Simulation summary

Formula, Case, Theory, Remark, Result
gas-phase reaction Co(acac)2 + Cl → Co(CH3C(O)CHC(CH2)O)(acac) + HCl, acac: acetylacetonate, ωB97X-D3(BJ), -, C-H distance (reacting bond in the first reactant) 1.10 Å; C-H Mayer bond order (reacting bond in the first reactant) 0.95; Hirshfeld charge on the Co in the first reactant 0.43 e; Hirshfeld charge on the C at the reaction site in the first reactant -0.12 e
reactant complex of the gas-phase abstraction Pt(CH3)3Cp + NH2 → Pt(CH2)(CH3)2Cp + NH3, multiplicity: doublet, ωB97X-D3(BJ), -, C-H distance (bond that the reaction breaks) 1.10 Å; C-H Mayer bond order (bond that the reaction breaks) 0.95; N-H distance (bond that the reaction forms) 2.98 Å; N-H Mayer bond order (bond that the reaction forms) 0.00
product complex of the gas-phase abstraction Ru(cod)(CO)3 + O → Ru(cyclo[CH2CH2CHCHCH2CHCHCH])(CO)3 + OH, "triplet; cod: 1,5-cyclooctadiene", ωB97X-D3(BJ), -, C-H distance (bond that the reaction breaks) 3.67 Å; C-H Mayer bond order (bond that the reaction breaks) 0.00; O-H distance (bond that the reaction forms) 0.96 Å; O-H Mayer bond order (bond that the reaction forms) 0.97
reactant complex of the gas-phase abstraction Al(CH3CH(CH3)O)(CH3)2 + F → Al(CH3C(CH3)O)(CH3)2 + HF, multiplicity: doublet, ωB97X-D3(BJ), -, C-H distance (bond that the reaction breaks) 1.11 Å; C-H Mayer bond order (bond that the reaction breaks) 0.93; F-H distance (bond that the reaction forms) 3.40 Å; F-H Mayer bond order (bond that the reaction forms) 0.00
vapor-phase conversion of CoH(PF3)3 into CoH2(CH3)(PF3)3 via CH4 oxidative addition, -, ωB97X-D3(BJ), the path may end in a higher isomer of the product, "C-H distance (broken bond, in the product) 3.53 Å; C-H Mayer bond order (broken bond, in the product) 0.06; Co-C distance (new bond in the product) 2.04 Å; Co-C Mayer bond order (new bond in the product) 0.76; Co-H distance (new bond in the product) 1.49 Å; Co-H Mayer bond order (new bond in the product) 0.70"
product complex of the gas-phase abstraction Ru(MeCp)2 + O → Ru(cyclo[C(CH2)CHCHCHCH])(MeCp) + OH, S = 1, ωB97X-D3(BJ), -, C-H distance (bond that the reaction breaks) 3.78 Å; C-H Mayer bond order (bond that the reaction breaks) 0.00; O-H distance (bond that the reaction forms) 0.97 Å; O-H Mayer bond order (bond that the reaction forms) 0.94
reactant complex of the gas-phase abstraction Ru(cymene)(chd) + CH3 → Ru(cyclo[C(C(CH3)2)CHCHC(CH3)CHCH])(chd) + CH4, "doublet; chd: 1,3-cyclohexadiene, cymene: p-cymene", ωB97X-D3(BJ), -, C-H distance (bond that the reaction breaks) 1.10 Å; C-H Mayer bond order (bond that the reaction breaks) 0.92; C-H distance (bond that the reaction forms) 2.78 Å; C-H Mayer bond order (bond that the reaction forms) 0.03